Computed values

r2SCAN+rVV10 gives Im-3m Mo(110) on P63/mmc Tc(10-10) an interface separation energy of 5.43 J m-2, a shortest film–substrate distance of 2.40 angstrom and a ΔΦ (Mo relative to Tc) of 0.15 eV.
r2SCAN+rVV10 gives BaTiO3(11-20) [R3m] with a ScPd3(110) [Pm-3m] overlayer (remark: this method failed a lab check: work of separation) an interface separation energy of 2.06 J m-2.
r2SCAN+rVV10 gives AgMg(110) on NiSi(210) (MnP type) a work of interfacial separation per unit area of 2.46 J m-2, a work of adhesion W_ad (at most 2γ_metal) of 2.18 J m-2, a contact angle of 0 deg and an interfacial spacing d of 1.74 angstrom.
r2SCAN+rVV10 gives AgAuF4(101) [I4/mcm] with a Ti3B4(001) [Immm] overlayer (remark: this method failed a lab check: work of separation) an interface separation energy of 5.18 J m-2.
r2SCAN+rVV10 predicts that CdAs2O6(10-11) [P-31m] with a Sm(0001) [P63/mmc] overlayer (remark: this method failed a lab check: work of separation) has an interface separation energy of 6.48 J m-2.
r2SCAN+rVV10 gives Ag3Sn(100) [Pmmn] with a Pt2Si3(0001) [P63/mmc] overlayer an interface separation energy of 1.86 J m-2, a shortest film–substrate distance of 2.69 angstrom and a ΔΦ (Pt2Si3 relative to Ag3Sn) of -0.22 eV.
r2SCAN+rVV10 gives Y2MoO6(100) [C2/c] with a ZnS(110) [F-43m] overlayer an interface separation energy of 0.52 J m-2, a shortest film–substrate distance of 2.02 angstrom and an interfacial dipole energy of 0.84 eV.
r2SCAN+rVV10 gives P4/mmm TiAlN2(001) [rock salt (100)] on Pnma Ca2GeO4(101) (remark: this method failed a lab check: work of separation) an interface separation energy of 1.30 J m-2.
r2SCAN+rVV10 predicts that ScN(100) [Fm-3m] with a V3Sb(100) [Pm-3n] overlayer (remark: this method failed a lab check: work of separation) has an interface separation energy of 2.09 J m-2.
r2SCAN+rVV10 predicts that BaZrO3(100) [Pm-3m] with a RuSe2(100) [Pa-3] overlayer has an interface separation energy of 0.71 J m-2, a shortest film–substrate distance of 2.92 angstrom and an interfacial dipole energy of -0.25 eV.
r2SCAN+rVV10 gives I4/mcm Mo5Si3(101) on P-6m2 MoC(11-20) an interface separation energy of 4.86 J m-2, a shortest film–substrate distance of 2.08 angstrom and a ΔΦ (Mo5Si3 relative to MoC) of 0.16 eV.
r2SCAN+rVV10 gives Ga(010) on BP(110) (zinc blende type) (remark: this method failed its lab check) a work of interfacial separation per unit area of 2.23 J m-2, a work of adhesion W_ad (at most 2γ_metal) of 2.23 J m-2 and a contact angle of 47 deg.
r2SCAN+rVV10 predicts that Pnma BaCO3(001) on R-3m RbHoO2(0001) has an interface separation energy of 0.79 J m-2, a shortest film–substrate distance of 2.66 angstrom and an interfacial dipole energy of 1.72 eV.
r2SCAN+rVV10 gives F-43m ZnSe(100) on Fm-3m YN(100) an interface separation energy of 1.14 J m-2, a shortest film–substrate distance of 1.98 angstrom and an interfacial dipole energy of 1.61 eV.
r2SCAN+rVV10 gives MoSi2(001) [I4/mmm] with a LiGa(111) [Fd-3m] overlayer an interface separation energy of 1.78 J m-2, a shortest film–substrate distance of 2.53 angstrom and a ΔΦ (LiGa relative to MoSi2) of -1.40 eV.
r2SCAN+rVV10 gives Ag(001) on SrO-terminated SrTiO3(001) (cubic perovskite type) (remark: this method failed a lab check: a work of adhesion's change between two substrates) a work of interfacial separation per unit area of 0.69 J m-2, a work of adhesion W_ad (at most 2γ_metal) of 0.69 J m-2 and a contact angle of 118 deg.
r2SCAN+rVV10 gives R-3m As(0001) on P-43m Cu3NbSe4(110) (remark: this method failed a lab check: work of separation) an interface separation energy of 0.47 J m-2.
r2SCAN+rVV10 predicts that I-42m Cu2HgGeS4(110) on Pnma GdAlO3(100) has an interface separation energy of 0.93 J m-2, a shortest film–substrate distance of 1.87 angstrom and an interfacial dipole energy of -0.07 eV.
r2SCAN+rVV10 predicts that P4mm PbTiO3(100) on F-43m CuI(110) has an interface separation energy of 0.37 J m-2, a shortest film–substrate distance of 2.12 angstrom and an interfacial dipole energy of -0.79 eV.
r2SCAN+rVV10 gives AgScSe2(10-12) [P-3m1] with a BaGeO3(001) [P212121] overlayer an interface separation energy of 0.89 J m-2, a shortest film–substrate distance of 2.05 angstrom and an interfacial dipole energy of -2.65 eV.
r2SCAN+rVV10 predicts that NiAl(110) on B-terminated HfB2(0001) (aluminium diboride type) has a work of interfacial separation per unit area of 3.97 J m-2, a work of adhesion W_ad (at most 2γ_metal) of 3.97 J m-2, a contact angle of 10 deg and an interfacial spacing d of 1.87 angstrom.
r2SCAN+rVV10 predicts that CuS2(100) [Pa-3] with a NbIr(100) [P4/mmm] overlayer has an interface separation energy of 4.13 J m-2, a shortest film–substrate distance of 2.28 angstrom and a ΔΦ (NbIr relative to CuS2) of -1.55 eV.
r2SCAN+rVV10 predicts that PtSe2(0001) [P-3m1] with a Mn2Au(103) [I4/mmm] overlayer has an interface separation energy of 1.31 J m-2, a shortest film–substrate distance of 2.46 angstrom and a ΔΦ (Mn2Au relative to PtSe2) of -0.45 eV.
r2SCAN+rVV10 predicts that FePt(101) [P4/mmm] with a PdCoO2(01-12) [R-3m] overlayer has an interface separation energy of 2.44 J m-2, a shortest film–substrate distance of 1.91 angstrom and a ΔΦ (PdCoO2 relative to FePt) of 0.30 eV.